Simulation summary

We ran r²SCAN on Zr2TiIr3 (space group Immm) and found that its mean atomic volume is 17.2 Å³/atom.

We ran r²SCAN+U+rVV10 on monoclinic Fe2OsBr8 (space group C2/m) and found that its mean atomic volume is 29.2 Å³/atom.

We ran r²SCAN on triclinic K2U3O8(SeO3)2 (space group P-1) and found that its mean atomic volume is 17.3 Å³/atom.

When cubic SrLaZnGa (space group F-43m) is calculated with r²SCAN, the mean atomic volume is 27.8 Å³/atom.

We ran r²SCAN on orthorhombic Ti3CuC (space group Cmcm) and found that its mean atomic volume is 13.5 Å³/atom.

We ran r²SCAN on Mg2CuIn8 (space group P4/mmm) and found that its mean atomic volume is 23.4 Å³/atom.

When rhombohedral UCm6O12 (space group R-3) is calculated with r²SCAN, the mean atomic volume is 15.4 Å³/atom.

We ran r²SCAN on monoclinic ScPd8In2 (space group C2/m) and found that its mean atomic volume is 16.1 Å³/atom.

We ran r²SCAN+rVV10 on monoclinic Cs2Pb2Se3 (space group C2/c) and found that its mean atomic volume is 36.4 Å³/atom.

When tetragonal LaNiRhGaP (space group P4/nmm) is calculated with r²SCAN, the mean atomic volume is 17.0 Å³/atom.

When orthorhombic Ac(OH)2Cl (space group Pnma) is calculated with r²SCAN, the mean atomic volume is 14.5 Å³/atom.

When tetragonal MgAg6Ge (space group P4/mmm) is calculated with r²SCAN, the mean atomic volume is 17.4 Å³/atom.

We ran r²SCAN on rhombohedral Cd2ScPaO6 (space group R3) and found that its mean atomic volume is 13.6 Å³/atom.

We ran r²SCAN+U on triclinic Fe2ScSnO6 (space group P1) and found that its mean atomic volume is 11.3 Å³/atom.

We ran r²SCAN on V4AlSn (space group Cmmm) and found that its mean atomic volume is 15.3 Å³/atom.

When monoclinic Tl2GaPaCl8 (space group P2/m) is calculated with r²SCAN+rVV10, the mean atomic volume is 33.5 Å³/atom.

We ran r²SCAN+U+rVV10 on tetragonal CsMn4Cl9 (space group I41/a) and found that its mean atomic volume is 24.7 Å³/atom.

When Ag3GaAl6 (space group P-3m1) is calculated with r²SCAN, the mean atomic volume is 16.5 Å³/atom.

We ran r²SCAN on monoclinic Na2Cu2CrSe4 (space group C2/m) and found that its mean atomic volume is 19.9 Å³/atom.

When tetragonal Cu2NiPS4 (space group I-4) is calculated with r²SCAN, the mean atomic volume is 16.9 Å³/atom.

When orthorhombic Fe2GeO5 (space group Cmcm) is calculated with r²SCAN+U, the mean atomic volume is 11.1 Å³/atom.

We ran r²SCAN on hexagonal Nb2CoNi3 (space group P63/mmc) and found that its mean atomic volume is 12.8 Å³/atom.

We ran r²SCAN+rVV10 on rhombohedral TlAgB2Br8 (space group R-3) and found that its mean atomic volume is 26.4 Å³/atom.

When monoclinic K2SmTbO4 (space group P2/m) is calculated with r²SCAN, the mean atomic volume is 16.6 Å³/atom.